First-principles data

Formula; Symmetry; Case; Method; DOS near E_F (about ±0.2 eV) [states/eV per atom]
Rh3Ni; Pmmm; (110) surface, 8.6 Å film; HSEsol; 0.885